DFT results

With r2SCAN, we obtain for B2NP (Pmn21) a cell parameter a of 2.880 Å, a cell length b of 5.064 Å, a unit-cell edge length c of 4.744 Å, a theoretical density of 3.196 g/cm3, a ⟨dNN⟩ of 1.682 Å and a minimum distance from N to its nearest neighbors of 1.583 Å.
With r2SCAN, we obtain for tetragonal Al3CW8 (P422, No. 89) a cell parameter a of 5.943 Å, a unit-cell edge length c of 4.885 Å, a theoretical density of 15.05 g/cm3 and a ⟨dNN⟩ of 2.440 Å.
Calculations on tetragonal BiTiZr (I4/mmm, No. 139) with r2SCAN yield a cell parameter a of 4.200 Å, a unit-cell edge length c of 15.19 Å, a theoretical density of 8.628 g/cm3, a ⟨dNN⟩ of 2.900 Å and a Bi–neighbour distance averaged over the 9 closest atoms of 3.024 Å.
With HSE06, we obtain for hexagonal ordered K2NaP0.5Sb0.5 (P-6m2, No. 187) a cell parameter a of 5.435 Å, a unit-cell edge length c of 10.68 Å, a theoretical density of 2.158 g/cm3 and a ⟨dNN⟩ of 3.274 Å.
Measurements on Hf0.5Ti0.5O2 (Pbcn) find a density of 7.21 g/cm³. Calculations on monoclinic ordered Hf0.5Ti0.5O2 (C2/m, No. 12) with r2SCAN yield a cell parameter a of 10.84 Å, a cell length b of 3.926 Å, a unit-cell edge length c of 7.699 Å, a theoretical density of 6.285 g/cm3, a ⟨dNN⟩ of 1.946 Å and a β angle of the conventional unit cell of 110.5 deg.
With r2SCAN, we obtain for orthorhombic ordered WIn0.5Ga0.5O4 (Imm2, No. 44) (at 6 gigapascals) a cell parameter a of 6.526 Å, a cell length b of 6.533 Å, a unit-cell edge length c of 6.212 Å, a theoretical density of 8.529 g/cm3, a ⟨dNN⟩ of 1.948 Å and a minimum distance from O to its nearest neighbors of 1.903 Å.
With r2SCAN, we obtain for rhombohedral ordered Mg0.25Cd0.75S0.5Se0.5 (R3m, No. 160) (at 1.5 gigapascals) a cell parameter a of 4.169 Å, a unit-cell edge length c of 41.04 Å, a theoretical density of 4.707 g/cm3, a ⟨dNN⟩ of 2.541 Å, a minimum distance from S to its nearest neighbors of 2.495 Å and a maximum distance from S to its first-shell neighbors of 2.540 Å.
Calculations on rhombohedral ordered Sn0.5Ge0.5Se0.5Te0.5 (R3m, No. 160) (at 1 gigapascals) with r2SCAN yield a cell parameter a of 4.187 Å, a unit-cell edge length c of 21.62 Å, a theoretical density of 6.039 g/cm3, a ⟨dNN⟩ of 2.824 Å, a minimum distance from Ge to its nearest neighbors of 2.828 Å and a maximum distance from Ge to its first-shell neighbors of 3.108 Å.
As measured, unstrained MgSiO3 (enstatite, Pbca) has a density of 3.25 g/cm³ (natural gem material, typical value). Calculations on MgSiO3 (C2/m) (+2.4% biaxial strain in the (001) plane) with r2SCAN yield a cell parameter a of 12.80 Å, a cell length b of 2.961 Å, a unit-cell edge length c of 5.546 Å, a theoretical density of 3.225 g/cm3, a ⟨dNN⟩ of 1.704 Å and a minimum distance from O to its nearest neighbors of 1.595 Å.
Calculations on La4Se3SCl4 (Pm) (+1.2% biaxial strain in the (001) plane) with r2SCAN yield a cell parameter a of 7.691 Å, a cell length b of 4.400 Å, a unit-cell edge length c of 9.030 Å, a theoretical density of 5.251 g/cm3, a ⟨dNN⟩ of 2.968 Å and a minimum distance from Cl to its nearest neighbors of 2.892 Å.
Calculations on monoclinic Ag2Au2O4PbSn (C2, No. 5) (-0.5% equibiaxial strain in (001)) with r2SCAN yield a cell parameter a of 8.346 Å, a cell length b of 9.058 Å, a unit-cell edge length c of 6.043 Å, a theoretical density of 9.610 g/cm3, a ⟨dNN⟩ of 2.095 Å and a minimum distance from O to its nearest neighbors of 2.041 Å.
In experiments on Fe2C (phase not stated), the density is 7.16 g/cm³ (X-ray density). Calculations on Fe2C (I4/mcm) with r2SCAN yield a cell parameter a of 4.837 Å, a unit-cell edge length c of 4.567 Å, a theoretical density of 7.688 g/cm3 and a ⟨dNN⟩ of 2.116 Å.